compound, symmetry, theory, electron mobility μ_n in the solar cell [cm²/Vs], hole mobility μ_p in the solar cell [cm²/Vs]
ZnSiAsP, I212121, AMSET (on r²SCAN's bands), 499.7, 392.3
CuGaTeS, Cc, AMSET (on r²SCAN's bands), 977.0, 177.6
AsS2, P21, AMSET (on r²SCAN's bands), 40.1, 26.3
ordered AgI1.5Br0.5, P-1, AMSET (on r²SCAN's bands), 8.8, 10.4
Ba3MoN4, Pbca, AMSET (on r²SCAN's bands), 9.9, 0.5
stibnite Sb2S3, Pnma, AMSET (on r²SCAN's bands), 30.7, 10.7
LiSr2GaAs2F2, P-4m2, AMSET (on r²SCAN's bands), 91.9, 17.6
AuInSe2, I-42m, AMSET (on r²SCAN's bands), 40.2, 5.6